orthorhombic NbNi (space group Cmcm) by HISS+SOC -> average DOS within approximately ±0.2 eV of the Fermi level 0.730 states/eV per atom, mean magnitude of the group velocity on the Fermi surface 3.360 10⁵ m/s
rhombohedral ordered Ga0.6Al0.4As0.2Sb0.8 (space group R3m) by DFT-r2SCAN -> average DOS within approximately ±0.2 eV of the Fermi level 0.029 states/eV per atom
cubic InNY3 (space group Pm-3m), ε_biax = +2.25% in the (001) plane, all other strains zero by DFT-r2SCAN -> average DOS within approximately ±0.2 eV of the Fermi level 0.424 states/eV per atom, isotropically averaged Drude plasma energy 3.038 eV, in-plane Drude plasma frequency 3.066 eV, c-axis Drude plasma frequency 2.983 eV, directionally averaged resistivity–mean free path product 23.56 10⁻¹⁶ Ω m², (ρλ)_ab 23.14 10⁻¹⁶ Ω m²
Zr2VSi2 (space group P4/mbm), on the lattice of Nb2VSi2 by DFT-HSE06 -> average DOS within approximately ±0.2 eV of the Fermi level 0.363 states/eV per atom